dielectric-dependent PBE0 run on Al₂Ba₂O₅/4H-SiC insulator-semiconductor interface (remark: a learned potential made the glass) finished: theoretical insulator bandgap Eg = 5.554 eV